Crystal, Symmetry, Method, Density [g/cm³], Energy above competing phases [meV/atom], Cohesive energy [eV/atom]
LiAlTe2, I-42d, r2SCAN+rVV10, 4.05, -56, 3.42